Simulation summary

| Formula | Symmetry | Case | Method | Remark | Result |
|---|---|---|---|---|---|
| Fe3Ge | Pm-3m, no. 221 | uniaxially strained by -1% along [111] | SevenNet-0 (machine-learned potential) | - | E_strain 0.707 meV atom⁻¹; uniaxial stress (+ tensile, − compressive) -1.881 GPa |
| ordered In0.5Ga0.5BN2 | Amm2, no. 38 | uniaxially strained by +3.6% along [010], zero transverse strain | r2SCAN | - | E_strain 12.48 meV atom⁻¹; uniaxial stress (+ tensile, − compressive) 11.14 GPa |
| Sn3S2Se4 | P3m1, no. 156 | uniaxially strained by +1% along [0001], zero transverse strain | rVV10 | - | E_strain 0.255 meV atom⁻¹; uniaxial stress (+ tensile, − compressive) 0.305 GPa |
| aluminium thiophosphate | I-4, no. 82 | +1.5% equibiaxial strain in (001), other strain components zero | r2SCAN | - | E_strain 1.379 meV atom⁻¹; mean in-plane stress σ∥ (positive = tensile) 0.723 GPa |
| A15 V3Au | Pm-3n, no. 223 | (001)-plane biaxial strain: +2.4% | r2SCAN | - | E_strain 20.29 meV atom⁻¹; mean in-plane stress σ∥ (positive = tensile) 9.121 GPa |
| ordered Sc0.5Ga0.5N | P3m1, no. 156 | uniaxially strained by -4.5% along [1-100], zero transverse strain | PET-MAD-S 1.6 (machine-learned potential) | - | E_strain 21.54 meV atom⁻¹; uniaxial stress (+ tensile, − compressive) -12.16 GPa |
| coesite (SiO2) | C2/c | -1% biaxial strain in the (010) plane | PBEsol | - | E_strain 1.610 meV atom⁻¹; mean in-plane stress σ∥ (positive = tensile) -2.248 GPa |
| TaRu3Ge2 | P4/mmm, no. 123 | uniaxially strained by +0.8% along [001] | PBEsol | doubtful | E_strain 0.641 meV atom⁻¹ |